Computed values

formula & symmetry & system & functional & remark & result \\
\hline
GeN4ScTa & P4_1 & - & DFT (r2SCAN) & - & bulk modulus B 222 GPa \\
MgHgZn2Se4 & I-42m & - & r2SCAN+rVV10 & - & net magnetization 0.00 Bohr magnetons per atom \\
Mg2SnTa2O9 & Cc & - & hybrid DFT (HSE06) & - & ΔHf -2.64 eV atom⁻¹ \\
Hf3Se2Te & P-62m & - & r2SCAN+rVV10 & - & calculated band gap Eg 0.00 eV \\
TlCuO & Cmcm & - & r2SCAN+U & - & net magnetization 0.00 Bohr magnetons per atom \\
Ba2O6SbZr & R3 & - & DFT (r2SCAN) & - & ΔHf -2.90 eV atom⁻¹ \\
LiRh2Th & P4/mmm & - & DFT (PBEsol) & - & crystal density 11.00 g cm⁻³; formation energy with respect to competing phases -78 meV/atom; density of states at the Fermi level 0.32 per eV per atom \\
InS & C2/c & - & DFT (r2SCAN) & - & net magnetization 0.00 Bohr magnetons per atom \\
Ag2HgSiTe4 & I-4 & temperature: 300, bands: hse06, carriers: electrons, doping: 19 & strained cells' levels (r2SCAN, without spin-orbit coupling) & - & conduction-band deformation potential 5.7 eV \\
AcHO & F-43m & temperature: 300 & hybrid DFT (HSE06) & - & lattice thermal cond. κ_latt ∥ c (T = 300 K, HSE06, Boltzmann eq.) 20.47 W/m-K \\
LaO4Sr3 & P4/nmm & - & DFT (r2SCAN) & - & net magnetization 0.00 Bohr magnetons per atom \\
LiO2Ti & Fddd & - & r2SCAN+U & - & bulk modulus B 137 GPa \\
Ag3LiO6Si2 & Pca2_1 & temperature: 300 & Boltzmann equation in the hybrid HSE06 & - & orientationally averaged κph at T = 300 K from the BTE with HSE06 force constants 1.11 W/m-K; lowest directional lattice thermal conductivity at 300 K from the Boltzmann transport equation with HSE06 0.89 W/m-K; lattice thermal conductivity anisotropy ratio κ_max/κ_min at 300 K (BTE, HSE06) 1.61; mean relative phonon linewidth at 300 K (BTE, HSE06) 5.23 %; ratio of coherences' conductivity κC to total lattice thermal conductivity at 300 K (Boltzmann equation, HSE06) 46.43 % \\
HfMg6S8 & Fm-3m & - & hybrid DFT (HSE06) & - & ΔHf -1.61 eV atom⁻¹ \\
BeCu2GeS4 & I-42m & - & DFT (r2SCAN) & - & r2SCAN phonon thermal conductivity in the a direction at 300 K from Boltzmann transport theory 9.48 W/m-K; phonon thermal conductivity along b at 300 K from r²SCAN Boltzmann transport calculations 9.48 W/m-K; c-axis phonon thermal conductivity κph at T = 300 K (Boltzmann transport equation, r²SCAN meta-GGA) 8.69 W/m-K; r2SCAN BTE mean free path Λ50 at 50% thermal conductivity accumulation at 300 K 124.3 nm; lattice contribution to the thermal conductivity at 300 K (directional average, single isotope per element, r2SCAN + BTE) 9.35 W/m-K; τ_4ph⁻¹/τ_tot⁻¹ for heat-carrying modes (r2SCAN-BTE, T = 300 K) 11.0 % \\
nickel chromate & Cmcm & - & DFT (r2SCAN) & - & net magnetization 0.00 Bohr magnetons per atom \\
In3MgP5Sn & P1 & bands: hse06, direction: fastest, kelvin: 300, field: 100, length: 50 & ensemble Monte Carlo (on r2SCAN's valleys corrected by HSE06) & - & mean electron velocity over the first 50 nm of travel (E = 100 kV/cm) 4.01 10⁷ cm/s; longitudinal electron mobility (∥ E, Monte Carlo) 2700 cm2/V·s \\
Ag3Ge5P6 & I-43m & - & DFT (r2SCAN) & - & shear modulus μ 41 GPa; elastic modulus (E) 103 GPa \\
CuMn4NaTe6 & Cm & wavelength: 633, thickness: 10 & r2SCAN, from the optical spectrum & - & ωp,intra 1.53 eV \\
MoO4W & P2_1 & - & hybrid DFT (HSE06) & - & crystal density 8.71 g cm⁻³; formation energy with respect to competing phases 20 meV/atom \\
F17K3Pb5Th & Pm & element: F & r2SCAN, harmonic & - & RMS displacement of F along one axis at 298 K (r2SCAN) 0.138 Å \\
AlBaGe3 & I4mm & (101) surface plane & DFT (PBEsol) & - & surface formation energy 0.71 J/m^2 \\
BiInPt4Te2 & P-6m2 & - & r2SCAN, intrinsic part, bands filled at 300 K & - & spin Hall conductivity σSH from the r2SCAN meta-GGA 320 ħ/e S/cm; unconventional spin Hall conductivity (r²SCAN, spin polarisation along the spin flow) 46 ħ/e S/cm \\
Mg6Ni5O12 & P3121 & temperature: 300 & Boltzmann equation in PET-OMat, on a structure that the potential relaxed and DFT didn't & - & κC/(κP + κC) at 300 K (phonon BTE, ML potential) 21.33 %; four-phonon scattering fraction for heat-carrying phonons at 300 K (BTE, MLIP) 6.6 %; Λ50 at 300 K (phonon BTE, MLIP) 33.0 nm; κph(300 K) along a from Boltzmann transport with a machine-learned force field 5.41 W/m-K; κ_lat along the b axis at 300 K from the phonon Boltzmann equation with a machine-learned potential 5.41 W/m-K; lattice thermal conductivity κL in the c direction at 300 K from the phonon BTE with a machine learning interatomic potential 4.75 W/m-K \\
AlBe2F14H4InNNa2Tl3 & P1 & - & r2SCAN+rVV10 & - & calculated band gap Eg 4.19 eV \\
AsCl6Rb & F-43m & (111) surface plane & r2SCAN+rVV10 & may be polar & surface formation energy 0.18 J/m^2 \\
HgS4Tl2 & P2_12_12_1 & - & hybrid DFT (HSE06) & - & calculated smallest direct gap 1.27 eV \\
O12V2Y5 & P-1 & - & r2SCAN+U & - & net magnetization 0.00 Bohr magnetons per atom \\
GaNiV & F-43m & element: Ni & r2SCAN, harmonic & - & RMS displacement of Ni along one axis at 298 K (r2SCAN) 0.064 Å \\
PrBiHf2O7 & Cc & - & hybrid DFT (HSE06) & 4f levels left out & calculated band gap Eg 4.96 eV \\
AlF6Sc & R-3 & temperature: 300 & Boltzmann equation in r2SCAN & - & Tr(κL)/3 (r2SCAN, T = 300 K) 5.7 W/m-K; lowest principal lattice thermal conductivity at 300 K from the phonon Boltzmann equation with r2SCAN force constants 5.13 W/m-K; r2SCAN Boltzmann-transport lattice thermal conductivity anisotropy (highest/lowest direction) at 300 K 1.34; r2SCAN BTE mode-averaged phonon linewidth normalized by frequency at 300 K 2.16 %; off-diagonal share of the lattice thermal conductivity at 300 K from r2SCAN Boltzmann transport 7.35 % \\
chalcopyrite BeSiN2 & I-42d & - & evGW0 from r2SCAN & - & minimum direct band gap (evGW0) 5.89 eV \\